Computed values

* niobium carbide Nb2C in P-3m1: r²SCAN density of states N(E) averaged over approximately E_F ± 0.4 eV 0.397 states/eV per atom
* NiAs-type AlAs in P63/mmc, Cl substituting for As, 1 in 18: HISS density of states N(E) averaged over approximately E_F ± 0.4 eV 0.101 states/eV per atom
* Zr4Mo4CN7 in Pm: PBEsol density of states N(E) averaged over approximately E_F ± 0.4 eV 0.396 states/eV per atom
* Ba3LaS4 in P2/c: r²SCAN density of states N(E) averaged over approximately E_F ± 0.4 eV 0.298 states/eV per atom
* Sr-Ni-Ga compound SrNiGa3 in I4mm, Si-on-Ga substitution (6-fold site), 6.67% Si: HSE06 density of states N(E) averaged over approximately E_F ± 0.4 eV 0.380 states/eV per atom
* Sr2Pd4ZnP3 in C222, Li substituting for Pd (site 1 of 3), 1 in 12: HSE06 density of states N(E) averaged over approximately E_F ± 0.4 eV 0.317 states/eV per atom
* Ta5BGe3 in P6_3/mcm, neutral Ge monovacancy, 36-atom cell: HSE12s density of states N(E) averaged over approximately E_F ± 0.4 eV 0.340 states/eV per atom
* V4AuC2S in P-6m2: PBEsol density of states N(E) averaged over approximately E_F ± 0.4 eV 0.654 states/eV per atom
* ScPtGa in P-6m2, neutral Ga vacancy, 36-atom cell: HSE06 (remark: doubtful: the cells may differ in a second way, such as a distortion that only some of them made, so their differences needn't come from the stated change) density of states N(E) averaged over approximately E_F ± 0.4 eV 0.420 states/eV per atom
* ZrRuNiIn in F-43m: optB88-vdW density of states N(E) averaged over approximately E_F ± 0.4 eV 0.677 states/eV per atom
* Mg-Ti-Sn compound MgTi2Sn in P4/mmm: r2SCAN+SOC density of states N(E) averaged over approximately E_F ± 0.4 eV 0.920 states/eV per atom
* PdAl2 in Fm-3m, Co substituting for Al, 1 in 16: PBEsol density of states N(E) averaged over approximately E_F ± 0.4 eV 0.453 states/eV per atom, spin polarization ratio near the Fermi energy -11.67 %, total magnetic moment per cell 0.640 μ_B, maximum site-projected spin moment 0.908 μ_B
* Co5Ga3 in Cmmm, Cd substituting for Ga (8-fold site), 1 in 12: r²SCAN density of states N(E) averaged over approximately E_F ± 0.4 eV 0.566 states/eV per atom, spin polarization ratio near the Fermi energy -31.61 %, total magnetic moment per cell 24.7 μ_B, maximum site-projected spin moment 2.187 μ_B
* Fe6Ga2B in P31m, Cd substituting for Ga, 1 in 6: HISS density of states N(E) averaged over approximately E_F ± 0.4 eV 0.194 states/eV per atom, spin polarization ratio near the Fermi energy -26.78 %, total magnetic moment per cell 48.37 μ_B, maximum site-projected spin moment 3.094 μ_B
* scandium zirconium nitride ScZr5N6 in C2/m, O-on-N substitution (site 1 of 2), 1 in 18: HSE06 density of states N(E) averaged over approximately E_F ± 0.4 eV 0.261 states/eV per atom
* CsCl-type RuSi, Zn-on-Ru substitution, 1 in 16: r²SCAN density of states N(E) averaged over approximately E_F ± 0.4 eV 0.202 states/eV per atom
* ScZr3Rh12 in P4/mmm, Ti substituting for Zr (site 2 of 2), 1 in 6: r²SCAN density of states N(E) averaged over approximately E_F ± 0.4 eV 0.847 states/eV per atom
* Li-Ti-Al-Ga compound LiTiAlGa in Pmm2: HISS density of states N(E) averaged over approximately E_F ± 0.4 eV 0.239 states/eV per atom
* Ti3Se4 in P63/m, Hf substituting for Ti, 1 in 12: HSE06 (remark: doubtful: the average over energy may be far from the value at the Fermi level itself, and can even change the other way) density of states N(E) averaged over approximately E_F ± 0.4 eV 0.358 states/eV per atom
* Mg-In-Ga compound Mg7In2Ga in P3m1, neutral In monovacancy (8-fold site), 40-atom cell: HSE06 density of states N(E) averaged over approximately E_F ± 0.4 eV 0.263 states/eV per atom
* Hf2Pt2Se5Te3 in Pm, neutral Pt monovacancy (next to 3 Se and 3 Te), 24-atom cell: r2SCAN+D3(BJ)+SOC density of states N(E) averaged over approximately E_F ± 0.4 eV 0.222 states/eV per atom
* Pu-Ni compound PuNi5 in P6/mmm, Au-on-Ni substitution (6-fold site), 1 in 30: SOGGA density of states N(E) averaged over approximately E_F ± 0.4 eV 1.910 states/eV per atom, spin polarization ratio near the Fermi energy 71.57 %, total magnetic moment per cell 18.84 μ_B, maximum site-projected spin moment 4.802 μ_B
* Cr-Cu compound CrCu7 in Fm-3m, Ni-on-Cu substitution (next to 2 Cr and 10 Cu), 1 in 28: r²SCAN density of states N(E) averaged over approximately E_F ± 0.4 eV 0.341 states/eV per atom, spin polarization ratio near the Fermi energy -1.97 %, total magnetic moment per cell 17.34 μ_B, maximum site-projected spin moment 3.554 μ_B
* Zr5TaAsN5 in P1, far pair: LDA density of states N(E) averaged over approximately E_F ± 0.4 eV 0.373 states/eV per atom
* calcium copper oxide CaCu7O12 in Im-3, neutral C in an interstitial position, 40-atom cell: HISS density of states N(E) averaged over approximately E_F ± 0.4 eV 0.137 states/eV per atom
* Hf2GeAs3 in P-4m2: r²SCAN density of states N(E) averaged over approximately E_F ± 0.4 eV 0.296 states/eV per atom
* V2O3 in Ia-3, Co substituting for V (site 1 of 2), 1 in 16: PBEsol density of states N(E) averaged over approximately E_F ± 0.4 eV 0.719 states/eV per atom, spin polarization ratio near the Fermi energy 88.62 %, total magnetic moment per cell 29.95 μ_B, maximum site-projected spin moment 1.659 μ_B
* strontium nickel tin arsenide Sr2Ni4SnAs3 in P-4m2: r2SCAN-L density of states N(E) averaged over approximately E_F ± 0.4 eV 0.642 states/eV per atom
* Ag-Zn-Al compound Ag3ZnAl6 in P-3m1, neutral Al monovacancy (site 1 of 3), 40-atom cell: r2SCAN+rVV10 density of states N(E) averaged over approximately E_F ± 0.4 eV 0.328 states/eV per atom
* hexagonal CuS, P-on-S substitution (4-fold site), 16.7% P: WC density of states N(E) averaged over approximately E_F ± 0.4 eV 0.335 states/eV per atom
* tungsten aluminum oxide WAlO4 in Cmmm, Sc-on-W substitution, 1 in 4: vdW-DF-cx (remark: doubtful: the average over energy may be far from the value at the Fermi level itself, and can even change the other way) density of states N(E) averaged over approximately E_F ± 0.4 eV 0.126 states/eV per atom
* yttrium scandium hafnium carbide YSc2Hf3C6 in C2/m: HSE06 density of states N(E) averaged over approximately E_F ± 0.4 eV 0.396 states/eV per atom